Simulation summary

MgGeF<sub>6</sub> [No. 225], at the lattice parameters of MgTiF<sub>6</sub> by r²SCAN -> lowest optical phonon at the zone centre (negative if imaginary) 50.47 cm⁻¹, mean electronic relative permittivity 1.863, long-wavelength refractive index (mean over directions) 1.365, birefringence (extraordinary less ordinary index) 0.000
cubic SiB<sub>6</sub> by HSE06 -> lowest optical phonon at the zone centre (negative if imaginary) -253.7 cm⁻¹
Mg<sub>5</sub>S<sub>4</sub>Te [No. 119], biaxially strained by -1% in the (001) plane by PBEsol -> lowest optical phonon at the zone centre (negative if imaginary) 45.65 cm⁻¹, mean electronic relative permittivity 4.538, long-wavelength refractive index (mean over directions) 2.130, birefringence (extraordinary less ordinary index) -0.003
strontium zinc oxide SrZnO<sub>2</sub> [No. 62], at 12 gigapascals by PBEsol -> lowest optical phonon at the zone centre (negative if imaginary) 56.48 cm⁻¹
SiSSe [No. 12], at 2 gigapascals by rVV10 -> lowest optical phonon at the zone centre (negative if imaginary) 83.78 cm⁻¹
LiTiRhPb [F-43m], at 5 GPa by PBEsol -> lowest optical phonon at the zone centre (negative if imaginary) 176.3 cm⁻¹, mean electronic relative permittivity 22.08, long-wavelength refractive index (mean over directions) 4.699, birefringence (extraordinary less ordinary index) 0.000
Li<sub>2</sub>Al intermetallic [No. 63] by SevenNet-0 (machine-learned potential) -> lowest optical phonon at the zone centre (negative if imaginary) 85.43 cm⁻¹
ScMnAsO [P4/nmm], +1% biaxial strain in the (001) plane, other dimensions held by HSE06 -> lowest optical phonon at the zone centre (negative if imaginary) -25.40 cm⁻¹